Calculated properties

When Cs4BeAs2 (R-3m) is calculated with PET-OMAD-S (machine-learned potential), the single-crystal elastic constant C44 is 4.15 GPa, the frequency of the highest optical mode at Γ in the computed cell is 760.3 cm^-1, the Poisson's ratio (Hill) is 0.325, the polycrystalline longitudinal sound velocity is 2.331 km s⁻¹, the transverse elastic wave velocity in the polycrystal is 1.187 km s⁻¹ and the θD from elastic constants is 114.7 K.
When WMo2Cr (P4mm) is calculated with PET-OMat-S (machine-learned potential), the single-crystal elastic constant C44 is 94.31 GPa, the Poisson's ratio (Hill) is 0.307, the polycrystalline longitudinal sound velocity is 5.800 km s⁻¹, the transverse elastic wave velocity in the polycrystal is 3.063 km s⁻¹ and the θD from elastic constants is 414.5 K.
When alpha-AgGaO2 (R-3m) is calculated with SevenNet-0 (machine-learned potential), the single-crystal elastic constant C44 is 14.21 GPa and the Poisson's ratio (Hill) is 0.360.
We ran MACE-MPA-0 (machine-learned potential) on HfAuIn (P-6m2) and found that its single-crystal elastic constant C44 is 50.65 GPa, its Poisson's ratio (Hill) is 0.337, its polycrystalline longitudinal sound velocity is 3.713 km s⁻¹, its transverse elastic wave velocity in the polycrystal is 1.841 km s⁻¹ and its θD from elastic constants is 225.8 K.
We ran PET-OMAD-S (machine-learned potential) on MgRh2 (P63/mmc) and found that its single-crystal elastic constant C44 is 29.46 GPa, its Poisson's ratio (Hill) is 0.360, its polycrystalline longitudinal sound velocity is 5.431 km s⁻¹, its transverse elastic wave velocity in the polycrystal is 2.543 km s⁻¹ and its θD from elastic constants is 341.9 K.
When Ta5V2C7 (R-3m) is calculated with MACE-MPA-0 (machine-learned potential), the single-crystal elastic constant C44 is 225.6 GPa and the Poisson's ratio (Hill) is 0.253.
When CdGa2GeN4 (I-42m) is calculated with MACE-MPA-0+D3(BJ) (machine-learned potential), the single-crystal elastic constant C44 is 124.4 GPa, the frequency of the highest optical mode at Γ in the computed cell is 694.5 cm^-1, the Poisson's ratio (Hill) is 0.291, the polycrystalline longitudinal sound velocity is 6.587 km s⁻¹, the transverse elastic wave velocity in the polycrystal is 3.578 km s⁻¹ and the θD from elastic constants is 512.9 K.
When ordered Hg0.2Zn0.8S0.6Te0.4 (R3m) is calculated with GGA-PBEsol, the single-crystal elastic constant C44 is 20.47 GPa, the Poisson's ratio (Hill) is 0.325, the polycrystalline longitudinal sound velocity is 4.027 km s⁻¹, the transverse elastic wave velocity in the polycrystal is 2.051 km s⁻¹ and the θD from elastic constants is 237.7 K.
We ran MEAM (force field) on MnFe3Ni (R3m) and found that its single-crystal elastic constant C44 is 40.66 GPa, its Poisson's ratio (Hill) is 0.364, its polycrystalline longitudinal sound velocity is 5.434 km s⁻¹, its transverse elastic wave velocity in the polycrystal is 2.514 km s⁻¹ and its θD from elastic constants is 370.8 K.
We ran PET-OMAD-S (machine-learned potential) on Ru4CuAl5 (P4/mmm) and found that its single-crystal elastic constant C44 is 108.8 GPa, its Poisson's ratio (Hill) is 0.279, its polycrystalline longitudinal sound velocity is 6.364 km s⁻¹, its transverse elastic wave velocity in the polycrystal is 3.522 km s⁻¹ and its θD from elastic constants is 495.6 K.
When Ga4Al3N7 (R3m) is calculated with PET-OMat-S (machine-learned potential), the single-crystal elastic constant C44 is 99.70 GPa, the Poisson's ratio (Hill) is 0.235 and the calculated Vickers hardness (empirical relation) is 17.18 GPa.
We ran PET-MAD-S 1.6 (machine-learned potential) on Hf5BN4 (I4/m) and found that its single-crystal elastic constant C44 is 130.2 GPa, its Poisson's ratio (Hill) is 0.201, its polycrystalline longitudinal sound velocity is 5.696 km s⁻¹, its transverse elastic wave velocity in the polycrystal is 3.486 km s⁻¹ and its θD from elastic constants is 499.0 K.
We ran PET-OMat-S (machine-learned potential) on ZrPd7As2 (I4/mmm) and found that its single-crystal elastic constant C44 is 54.10 GPa, its Poisson's ratio (Hill) is 0.374, its polycrystalline longitudinal sound velocity is 4.416 km s⁻¹, its transverse elastic wave velocity in the polycrystal is 1.980 km s⁻¹ and its θD from elastic constants is 259.1 K.
We ran Stillinger-Weber (force field) on ordered Cd0.2Zn0.8Se0.4Te0.6 (R3m) and found that its single-crystal elastic constant C44 is 21.70 GPa, its Poisson's ratio (Hill) is 0.321, its polycrystalline longitudinal sound velocity is 4.072 km s⁻¹, its transverse elastic wave velocity in the polycrystal is 2.089 km s⁻¹ and its θD from elastic constants is 232.4 K.
When RbK2TiCl6 (R-3) is calculated with GGA-PBEsol, the single-crystal elastic constant C44 is 5.82 GPa, the frequency of the highest optical mode at Γ in the computed cell is 289.6 cm^-1, the maximum site-projected spin moment is 0.830 μB, the mixing energy relative to K3TiCl6 and Rb3TiCl6 in the R-3 structure is 6.707 meV per atom, the Poisson's ratio (Hill) is 0.340 and the polycrystalline longitudinal sound velocity is 3.258 km s⁻¹.
When CsKTe (P4/nmm) is calculated with PET-OMat-S (machine-learned potential), the single-crystal elastic constant C44 is 4.90 GPa, the Poisson's ratio (Hill) is 0.301, the polycrystalline longitudinal sound velocity is 2.339 km s⁻¹, the transverse elastic wave velocity in the polycrystal is 1.247 km s⁻¹ and the θD from elastic constants is 113.4 K.
When BaAcO2I (I4mm) is calculated with MACE-MPA-0 (machine-learned potential), the single-crystal elastic constant C44 is 6.43 GPa, the Poisson's ratio (Hill) is 0.293, the polycrystalline longitudinal sound velocity is 3.034 km s⁻¹, the transverse elastic wave velocity in the polycrystal is 1.641 km s⁻¹ and the θD from elastic constants is 179.6 K.
We ran SevenNet-l3i5 (machine-learned potential) on BaSr3Sb2O (I4mm) and found that its single-crystal elastic constant C44 is 13.87 GPa, its Poisson's ratio (Hill) is 0.295, its polycrystalline longitudinal sound velocity is 3.393 km s⁻¹, its transverse elastic wave velocity in the polycrystal is 1.830 km s⁻¹ and its θD from elastic constants is 190.7 K.
When Mg2SeI2 (R-3m) is calculated with MACE-MPA-0+D3(BJ) (machine-learned potential), the single-crystal elastic constant C44 is 10.06 GPa and the Poisson's ratio (Hill) is 0.251.
When LaYP2 (R-3m) is calculated with MACE-MPA-0 (machine-learned potential), the single-crystal elastic constant C44 is 60.87 GPa, the Poisson's ratio (Hill) is 0.222, the polycrystalline longitudinal sound velocity is 5.537 km s⁻¹, the transverse elastic wave velocity in the polycrystal is 3.310 km s⁻¹ and the θD from elastic constants is 372.4 K.
We ran GGA-PBEsol on MnAl5 (P-62m) and found that its single-crystal elastic constant C44 is 64.70 GPa, its Poisson's ratio (Hill) is 0.277, its polycrystalline longitudinal sound velocity is 7.412 km s⁻¹, its transverse elastic wave velocity in the polycrystal is 4.115 km s⁻¹ and its θD from elastic constants is 564.6 K.
When ordered Cd0.6Hg0.4S0.8Se0.2 (I-4m2) is calculated with Stillinger-Weber (force field), the single-crystal elastic constant C44 is 35.79 GPa, the Poisson's ratio (Hill) is 0.275, the polycrystalline longitudinal sound velocity is 4.093 km s⁻¹, the transverse elastic wave velocity in the polycrystal is 2.280 km s⁻¹ and the θD from elastic constants is 256.7 K.
We ran MACE-MPA-0+D3(BJ) (machine-learned potential) on HgZn5Se2Te4 (P3) and found that its single-crystal elastic constant C44 is 15.51 GPa and its Poisson's ratio (Hill) is 0.339.
We ran SevenNet-l3i5 (machine-learned potential) on PdRuF6 (R-3) and found that its single-crystal elastic constant C44 is 29.80 GPa, its Poisson's ratio (Hill) is 0.178, its polycrystalline longitudinal sound velocity is 2.991 km s⁻¹, its transverse elastic wave velocity in the polycrystal is 1.872 km s⁻¹ and its θD from elastic constants is 255.3 K.
When Ag2Cr2TiSe6 (P-31m) is calculated with MACE-MPA-0 (machine-learned potential), the single-crystal elastic constant C44 is 3.33 GPa, the Poisson's ratio (Hill) is 0.419, the polycrystalline longitudinal sound velocity is 3.424 km s⁻¹, the transverse elastic wave velocity in the polycrystal is 1.281 km s⁻¹ and the θD from elastic constants is 155.8 K.
We ran PET-OMat-S (machine-learned potential) on Sc5Pt4Zn (P4/mmm) and found that its single-crystal elastic constant C44 is 53.40 GPa, its Poisson's ratio (Hill) is 0.346, its polycrystalline longitudinal sound velocity is 4.197 km s⁻¹, its transverse elastic wave velocity in the polycrystal is 2.037 km s⁻¹ and its θD from elastic constants is 259.2 K.
When YCuBC (P4/nmm) is calculated with SevenNet-0 (machine-learned potential), the single-crystal elastic constant C44 is 49.80 GPa, the Poisson's ratio (Hill) is 0.299, the polycrystalline longitudinal sound velocity is 5.953 km s⁻¹, the transverse elastic wave velocity in the polycrystal is 3.188 km s⁻¹ and the θD from elastic constants is 454.4 K.
When BaPdAgZn (R3m) is calculated with MACE-MPA-0 (machine-learned potential), the single-crystal elastic constant C44 is 12.50 GPa, the Poisson's ratio (Hill) is 0.310, the polycrystalline longitudinal sound velocity is 3.041 km s⁻¹, the transverse elastic wave velocity in the polycrystal is 1.595 km s⁻¹ and the θD from elastic constants is 180.2 K.
We ran PET-MAD-S 1.6 (machine-learned potential) on YPd2Si (P63/mmc) and found that its single-crystal elastic constant C44 is 52.70 GPa, its Poisson's ratio (Hill) is 0.321, its polycrystalline longitudinal sound velocity is 5.152 km s⁻¹, its transverse elastic wave velocity in the polycrystal is 2.645 km s⁻¹ and its θD from elastic constants is 336.8 K.
When Sc3Pd2AlGa3 (P-6) is calculated with SevenNet-0 (machine-learned potential), the single-crystal elastic constant C44 is 28.40 GPa, the frequency of the highest optical mode at Γ in the computed cell is 236.8 cm^-1, the Poisson's ratio (Hill) is 0.418, the polycrystalline longitudinal sound velocity is 4.140 km s⁻¹, the transverse elastic wave velocity in the polycrystal is 1.553 km s⁻¹ and the θD from elastic constants is 200.7 K.
We ran PET-OMAD-S (machine-learned potential) on La4PdZn (P4/mcc) and found that its single-crystal elastic constant C44 is 16.14 GPa, its Poisson's ratio (Hill) is 0.382, its polycrystalline longitudinal sound velocity is 2.776 km s⁻¹, its transverse elastic wave velocity in the polycrystal is 1.212 km s⁻¹ and its θD from elastic constants is 133.0 K.
When YTi2Co2 (I4/mmm) is calculated with SevenNet-0 (machine-learned potential) (remark: doubtful: it relaxed to a cell whose proportions differ from the given one's by over 8%), the single-crystal elastic constant C44 is 35.18 GPa, the Poisson's ratio (Hill) is 0.390, the polycrystalline longitudinal sound velocity is 5.273 km s⁻¹, the transverse elastic wave velocity in the polycrystal is 2.240 km s⁻¹ and the θD from elastic constants is 294.0 K.